Calculated properties

Q: What does HSE06-D3(BJ)//r²SCAN+rVV10 give for HfCl4 adsorbed on a full inhibitor layer of (dimethylamino)trimethylsilane (bound by SiMe3(NMe2) + H* → SiC3H9* + C2H7N; 3.4 per nm²), less one molecule per cell, on amorphous InGaZnO$_4$ with 6.9 OH per 100 Å² of surface (simulation cell cross-section 1.16 nm²) (remark: not checked against measurements; it binds more strongly between the inhibitors; one patch of a glass that a learned potential made; the slab has a lower form)?
A: The adsorption energy for molecular (undissociated) adsorption, negative if favourable is -0.65 eV.